Computed values

compound  symmetry  system  functional  remark  result
1,2,4-triazole adsorbed on bare Co(0001)  -  coverage 1.19 per nm², intact  vdW-DF2  -  minimum N-Co distance between adsorbate N and surface Co 2.10 Å
monoclinic HfO₂  P2₁/c, #14  substitutional calcium on the hafnium site (Ca(Hf)), overall spin moment 1 μB when the defect charge is -1, 0 μB when it is -2  r²SCAN  one charge is never the lowest (negative U); the host also self-traps holes; from an extrapolated curve; such barriers missed their lab check, and real ones can be far lower  height of the crossing point above the initial-state minimum in the configuration coordinate diagram, hole capture at q = -2 0.00 eV; Eb (Marcus), hole capture, q = -2 0.00 eV
gas-phase electron-impact dissociative ionization CoF₂Cl + e⁻ → F⁺ + CoFCl + 2e⁻  -  -  CCSD(T)//ωB97X-D3(BJ)  not checked against measurements  0 K thermochemical limit for the reaction 20.42 eV
amorphous Al2O3 with 7.2 OH per nm²  -  reaction [C6H6N]* + Mo(CO)6 → [C6H6N]Mo(CO)5* + CO at a full inhibitor layer of aniline (bound by aniline + OH* → C6H6N* + H2O; 4.5 per nm²), less one molecule per cell,, 1.11 nm² cell, gas at 10 Pa  transition-state theory on rev-vdW-DF2//r2SCAN+rVV10  not checked against measurements; one patch of a glass that a learned potential made; the slab has a lower form; with estimated vibrations  log10 of the net rate per site in s⁻¹ at 150 °C, ignoring competing reactions -19.0; log10 of the net rate per site in s⁻¹ at 250 °C, ignoring competing reactions -15.5; log10 of the net rate per site in s⁻¹ at 350 °C, ignoring competing reactions -13.0
adsorbate-free Al(111)  -  surface Al atom (bonded to 6 Al, and to N of the adsorbate; 0.4 Å above the adsorbate-free surface's top heavy atom) beside intact adsorbed pyridine, surface concentration Γ = 0.91 nm⁻²  r2SCAN+rVV10  -  min. Al-Al bond distance 2.85 Å; Al-Al bond length (max) 2.86 Å; d(Al–N_ads) 2.08 Å
β-Si3N4(0001) with 6.0 NH2 and 6.0 NH per nm²  -  band of the antisymmetric N-H stretch of hydrogen-bonded NH2 bonded to Si (one mode per cell) at the reacting site after the step N-H* + Hf(NEtMe)4 → N-Hf(NEtMe)3* + HNEtMe, 1.5 nm² cell  GGA-PBEsol  the product may have lower forms  mean bond length ⟨r⟩ of the stretching bonds 1.023 Å
benzotriazole adsorbed on α-cristobalite SiO2(101) with 2.4 OSiMe3 and 2.4 OH per nm²  -  coverage 0.61 per nm², intact  HSE06-D3//r2SCAN+rVV10  not checked against measurements; distant slab atoms move, so it may depend on the cell's size; one of several forms of this termination  energy of adsorption, negative when adsorption is favorable -1.04 eV
diamond cubic Si  Fd-3m  Pd on Si's site next to interstitial H, net spin 0 μB at charge +1 and 1 μB at charge 0  HISS  such values missed their lab check  vertical emission energy for radiative capture of an electron by the defect in charge state +1 0.73 eV; vertical photoionization energy for electron emission from charge state 0 0.99 eV; vertical emission energy for radiative hole capture at charge state 0 0.43 eV; vertical valence-band-to-defect transition energy, initial charge +1 0.69 eV
reaction Ru(Me-amd)2* + H* → Ru(Me-amd)* + HMe-amd* on Ru/Si-terminated CsCl-type RuSi(110)  -  HMe-amd: N,N'-dimethylacetamidine, Me-amd: N,N'-dimethylacetamidinate  harmonic transition-state theory on rev-vdW-DF2  this method missed its lab check on barriers; the barrier may be far too high, as the path may not begin at the reactant's lowest pose; DFT didn't follow the whole path  log10 of the forward reaction rate per site in s⁻¹ at unit coverages and 200 °C -9.5; log10 of the forward reaction rate per site in s⁻¹ at unit coverages and 300 °C -5.7; log10 of the forward reaction rate per site in s⁻¹ at unit coverages and 400 °C -3.0; log10 of the reverse rate constant in s⁻¹ at 300 °C, per site at unit coverages 1.6
amorphous In-Zn oxide (In:Zn = 2:1)  -  In atom (bonded to 6 O; 3.61 Å from the defect) at interstitial H (charge -1; as H on metal; nearest metals Zn at 1.6 Å, Zn at 1.7 Å, In at 3.0 Å, Zn at 3.3 Å and In at 3.4 Å)  HSE06 on r2SCAN geometries  such values missed their lab check, which had only other elements; a learned potential made the glass; usually not the lowest form at this charge  indium-115 quadrupolar coupling C_Q -239 MHz
gas-phase dissociation HfCpMe3⁺ → HfCpMe2⁺ + CH3  -  -  ωB97M-V//ωB97X-D3(BJ)  not checked against measurements  ΔE of dissociation at 0 K 0.95 eV
reaction Ni(dmap)2(g) + 2 SiH4(g) → NiSi2(s) + CH3N(CH3)CH2C(CH3)O(g) + CH3NCH2(g) + 3/2 C2H2(g) + 11/2 H2(g) + H2O(g)  -  dmap: 1-dimethylamino-2-propoxide  CCSD(T) with measured sublimation enthalpies and rev-vdW-DF2's formation energy of the solid  -  ΔH_rxn(298 K) 3.57 eV
tetragonal (P42/nmc) HfO2 with La on 12.5% of the cation sites and Ta on 12.5% of the cation sites  -  stress-free, one quasi-random Hf24La4Ta4O64 cell  r2SCAN+rVV10  the tetragonal cell is distorted, and is tetragonal only on average  V/N_cation 34.59 Å3
Si_Ru defect 4.2 Å beneath the Al/Ru-terminated (110) surface of RuAl  -  -  BEEF-vdW on rescaled rev-vdW-DF2 geometries  the same calculation in rev-vdW-DF2 missed its lab check on pure metals  substitution energy of Si for Ru relative to bulk Si and bulk Ru 0.80 eV
amorphous In-Ga-Zn-O (In:Ga:Zn = 1:1:4)  -  O atom (bonded to 1 Ga and 3 Zn; 2.68 Å from the defect) at an O vacancy holding two H (charge 0; as two H on metals; the missing O was bonded to 2 Ga and 1 Zn; nearest metals Zn at 1.9 Å, Ga at 1.9 Å, Ga at 2.1 Å, Ga at 3.0 Å and Ga at 3.1 Å)  HSE06 on r2SCAN geometries  such values missed their lab check; a learned potential made the glass; includes a lasting rearrangement of the glass  ¹⁷O NMR quadrupolar coupling parameter C_Q 1.89 MHz
bare Ir(111)  -  O atom (in C4CrO4; bonded to C; O-C 1.17 Å) of reacted Cr(CO)6 (split into C4CrO4 (on Ir) and 2 × CO (on Ir)), coverage 0.98 per nm²  r2SCAN+rVV10  other products may be lower  height above the topmost non-hydrogen atom of the adsorbate-free surface 2.8 Å
surface reaction MoOBr₂(ads) → MoOBr(ads) + Br(ads) on the Mo/N-terminated (001) plane of β-Mo₂N  -  -  harmonic transition-state theory on r2SCAN+rVV10//rev-vdW-DF2  the same calculation in rev-vdW-DF2 missed its lab check on barriers  log10(kf/s⁻¹) at 200 °C 9.3; log10(kf/s⁻¹) at 300 °C 9.9; log10(kf/s⁻¹) at 400 °C 10.3; log10 of the reverse rate constant in s⁻¹ at 300 °C, per site at unit coverages 1.0
model 3 of SiO₂ on polar 4H-SiC surfaces  -  O atom (bonded to 2 Si at 1.59 to 1.60 Å with an angle of 162°; 3.4 Å from the defect's centre; 1.9 Å into the amorphous SiO2 from the interface at the C face (000-1) of 4H-SiC) at a C dangling bond (backed by three Si) with added F (charge 0; at the interface at the C face (000-1) of 4H-SiC) in a stack  r2SCAN ΔSCF on HSE06 geometries  atoms' shifts narrowly missed their lab check; one small model of the interface  change in the same atom's O 1s binding energy on introducing the defect -0.12 eV
gaseous Zn(NEt2)  -  name: (diethylamido)zinc  ωB97M-V without VV10//ωB97X-D3(BJ)  -  electric dipole moment 0.03 D
reaction Ti(CH3CH(CH3)O)(CH3C(CH3)O)* → Ti(CH3CH(CH3)O)* + CH3C(CH3)O* on Si-terminated C49-TiSi2(021) (axes a < c < b)  -  -  optB88-vdW//rev-vdW-DF2  this method puts whole depositions too far uphill; the surface itself rearranges  energy of reaction with all species adsorbed separately 0.59 eV
gaseous Pt(dmap)2  -  dmap: 1-dimethylamino-2-propoxo  PBE0-D3(BJ)  -  distance from the central Pt to the ligand O atom 2.001 Å; distance from the central Pt to the ligand N atom 2.047 Å; IAO atomic charge at the Pt centre 0.67 e; Bader charge of the central Pt atom 0.77 e
Al₃Ti  I4/mmm, #139  substitutional ruthenium on the titanium site (Ru(Ti))  PBEsol on r2SCAN geometries  not checked against measurements  heat of solution of ruthenium (references: bulk Ru and bulk Ti) 0.17 eV
gas-phase reaction SiH3(NiPr2) + H2O → SiH2(NiPr2)(OH) + H2  -  -  PBE0-D3(BJ)  -  absolute wavenumber of the transition state's imaginary normal mode 1150 cm-1; TS O-H bond distance (cleaving bond) 1.124 Å; TS Si-H bond distance (cleaving bond) 1.767 Å; R(H-H) at the transition state, bond formation 1.136 Å; internuclear distance of the partially formed Si-O bond in the activated complex 1.896 Å
the aqueous oxidation of the Si-H bond of Si(GeH3)F2-H (a cluster model of SiGe) by H2O2  -  3 further explicit waters, etchant at 1 mol/L, multistep oxidation  PBE0-D3(BJ)/SMD//B3LYP-D4  this method missed its lab check  activation free energy at 25 °C (largest rise from the reactants or any earlier minimum) 70.9 kJ mol⁻¹; common logarithm of the transition-state theory (TST) rate per bond per second in 1 molar etchant at 25 °C 0.4